## supported Ru_6 cluster on bare GaN(10-10), lowest form found, unreacted with the surface
HSE06+D3(BJ)//r²SCAN+rVV10 results
remark: the same calculation in r2SCAN+rVV10 missed its lab check; a larger cell may hold a lower, longer shape; the program warned about an electronic state; the flat form isn't level
energy cost of dividing into two surface-bound clusters with 4 and 2 atoms: 2.37 eV

## a 6-atom Cu cluster on Si(110), with one H on each top Si atom, lowest form found, unreacted with the surface
HSE06+D3(BJ)//r²SCAN+rVV10 results
remark: the same calculation in r2SCAN+rVV10 missed its lab check; includes a change of depth between the clusters; a larger cell may hold a lower, longer shape; rests on an intact structure that is metastable against reacting with the surface
energy cost of dividing into two surface-bound clusters with 4 and 2 atoms: 1.47 eV

## cluster of 6 Nb atoms on a MoSe2 monolayer, lowest form found, unreacted with the surface
HSE06+D3(BJ)//r²SCAN+rVV10 results
remark: the same calculation in r2SCAN+rVV10 missed its lab check; rests on an intact structure that is metastable against reacting with the surface
energy cost of dividing into two surface-bound clusters with 4 and 2 atoms: 4.40 eV